First-principles data

Within r²SCAN, a substitutional Hg impurity at the Cd site in half-Heusler NaCdAs (x_Hg = 12.5%) is found to have a lattice parameter a of 6.555 Å, an avg. dopant–NN distance (4 neighbors) of 2.861 Å and an atomic volume change ΔΩ/Ω_0 of 0.191 %.
rhombohedral Y2NiZnO6 [R-3] was studied in LDA, where its computed min. direct gap equals 1.273 eV.
ScHf5N5 [P-1] was studied in LDA, where its density of states N(E) averaged over approximately E_F ± 0.4 eV equals 0.325 states/eV per atom.
A substitutional As impurity at the Sn site in monoclinic Ag2Sn [C2/m] (1-in-12 replacement) was studied in HSE, where its density of states N(E) averaged over approximately E_F ± 0.4 eV equals 0.277 states/eV per atom.
Within r²SCAN, a substitutional Mo impurity at the vanadium site in V2GaC MAX phase (1-in-16 replacement) is found to have a lattice parameter a of 2.928 Å, a unit cell dimension c of 12.79 Å, an avg. dopant–NN distance (3 neighbors) of 2.090 Å and an atomic volume change ΔΩ/Ω_0 of 0.837 %.
Within GGA-PBEsol, a substitutional Br impurity at the S site (site 6 of 7) in a sheet of Hf5S7Se3 (1-in-14 replacement) (remark: doubtful) is found to have an E_vac − E_F of 4.99 eV.
The (110) surface of Ti2PdCu2 [P4/nmm] (9.0 Å film) was studied in HSE (remark: doubtful: it includes the strain energy of another functional's geometry), where its surface energy σ equals 1.84 J/m^2.
Within r²SCAN, a neutral vacancy on the Al sublattice (next to 12 Al) in cubic NiAl7 [Fm-3m] (64-atom supercell) is found to have an average outward relaxation of the first-neighbor shell around the defect of -0.020 Å and a largest host-atom relaxation distance of 0.057 Å.
triclinic KH4MnO2Cl3 [P-1] was studied in PBEsol+DMFT, where its largest lasting magnetic moment of any d shell in the paramagnetic regime equals 4.860 Bohr magnetons and its largest equal-time local magnetic moment of any d shell equals 4.873 Bohr magnetons.
Within r²SCAN, monoclinic Hf3Ti2NbO10 [Cm] is found to have a density of states N(E) averaged over approximately E_F ± 0.4 eV of 0.183 states/eV per atom, an electron spin polarization in an energy window around E_F of 46.15 % and a maximum site-projected spin moment of 1.038 Bohr magnetons.
Within HSE, the (010) surface of Y3Sc2InN6 [Cmmm] (7.1 Å film) is found to have a VBM depth below vacuum of 3.86 eV.
Within vdW-DF2, a substitutional Ag impurity at the Cu site in tetragonal RuIrCuAl [P4mm] (1-in-8 replacement) is found to have a density of states N(E) averaged over approximately E_F ± 0.4 eV of 0.744 states/eV per atom.
The (11-20) facet of rhombohedral AgTlO2 [R-3m] (3.4 Å thick) was studied in r²SCAN, where its CBM depth below vacuum equals 4.74 eV.
The (110) surface of Pd5Ni [P4/mmm] (3.8 Å film) was studied in LDA, where its magnetic moment per atom equals 0.31 μ_B/atom.
Within HSE12s, Ta substituting for Zr in ZrPdNiSn [F-43m] (1 in 8) is found to have a density of states N(E) averaged over approximately E_F ± 0.4 eV of 0.300 states/eV per atom.
Within HSE, a substitutional In impurity at the Sr site in rock-salt strontia (1-in-16 replacement) (remark: doubtful: it includes the strain energy of another functional's geometry) is found to have a substitution energy of 4.37 eV.
Within BEEF-vdW, monoclinic Sr6S5Se [C2/m] is found to have a hole effective mass m_h* harmonically averaged over directions of 0.551 m_e.
A neutral vacancy on the Al sublattice (site 1 of 2) in tetragonal MgAl2Se4 [I-4] (35-atom supercell) was studied in r²SCAN, where its net spin magnetisation per cell equals 1 Bohr magnetons and its maximum site-projected spin moment equals 0.269 Bohr magnetons.
Within r²SCAN, the (11-20) facet of hexagonal ZrAgAl [P-6m2] (6.7 Å thick) is found to have a density of states N(E) averaged over approximately E_F ± 0.2 eV of 0.813 states/eV per atom.
Within r²SCAN, a substitutional Mg impurity at the Nb site (7-fold site) in tetragonal Nb5Te4 [I4/m] (1-in-15 replacement) (remark: doubtful: the cells may differ in a second way, such as a distortion that only some of them made, so their differences needn't come from the stated change) is found to have an avg. dopant–NN distance (7 neighbors) of 2.967 Å.
Within GGA-PBEsol, a substitutional Cd impurity at the Nb site in hexagonal LiNbO2 (lithium niobite) [P6_3/mmc] (1-in-8 replacement) (remark: doubtful) is found to have a net spin magnetisation per cell of 0.250 Bohr magnetons and a maximum site-projected spin moment of 0.035 Bohr magnetons.
Within vdW-DF-C09, trigonal Ba3CaFe2O9 [P-3m1] is found to have a maximum site-projected spin moment of 2.241 Bohr magnetons.
The (0 0 1) facet of monoclinic CoPtSi2 [P2_1] (4.7 Å thick) was studied in r²SCAN, where its surface energy σ equals 0.79 J/m^2.
Within r2SCAN+D3(BJ), monoclinic Bi2InO4F [C2/m] is found to have a computed min. direct gap of 2.777 eV.